compound & space group & method & energy relative to the rutile phase [meV atom⁻¹] \\
\hline
SnO2 & P6_222 & r2SCAN & 508.6 \\
pyrite-type RuO2 & - & GFN1-xTB (tight binding) & 88.56 \\